Within r2SCAN, Al₅N₂P₂Sb (space group R3m, rhombohedral) (keeping the Ga₅N₂P₂Sb lattice) (remark: doubtful) is found to have a mean density of states in a window of roughly ±0.2 eV centred on EF of 0.151 states/eV per atom.
AuSn (space group Pm3̄m, cubic) was studied in HSE06, where its mean density of states in a window of roughly ±0.2 eV centred on EF equals 0.369 states/eV per atom and its mean Fermi velocity ⟨vF⟩ equals 13.96 10⁵ m/s.